Simulation summary

Sc$_4$CoNi$_3$(110) in P4/mmm, tetragonal, 11.0 Å slab / r²SCAN / magnetic moment 0.13 Bohr magnetons per atom
Cu3NiV4O14 in P1 / AM05 (remark: doubtful: the run may have ended in a false, metastable or unconverged electronic or spin state) / magnetic moment 0.09 Bohr magnetons per atom
Cu$_4$MnTe$_4$(001) in I-42m, tetragonal, 11.8 Å slab / GGA-PBEsol / magnetic moment 0.36 Bohr magnetons per atom
VCr$_2$(001) in I4/mmm, tetragonal, 12.9 Å slab / GGA-PBEsol / magnetic moment 0.42 Bohr magnetons per atom
Co$_4$Ni$_3$(100) in Immm, orthorhombic, 4.9 Å slab / vdW-DF-cx / magnetic moment 1.29 Bohr magnetons per atom
Co$_2$Pt$_4$CuAl(010) in Cm, monoclinic, 6.8 Å slab / r²SCAN / magnetic moment 0.62 Bohr magnetons per atom
Tl$_2$MnSiSe$_4$ in I-42m, tetragonal / HSE (remark: not the ground state) / magnetic moment 0.62 Bohr magnetons per atom
Mn$_2$FeCo(100) in I4/mmm, tetragonal, 3.4 Å slab / GGA-PBEsol / magnetic moment 2.83 Bohr magnetons per atom